Compound, Symmetry, Method, Unscreened free-electron (Drude) plasma energy [eV], Lowest principal unscreened plasma frequency [eV], Lowest plasmon frequency [eV], Solar energy absorption of an opaque layer [%], Daylight transmittance of a 10 nm film [%], Spectral extent of optical hyperbolicity [eV]
orthorhombic LiCaGe2, "Pnma, #62", r2SCAN, 2.78, 2.06, 13.71, 60, 38, 0.00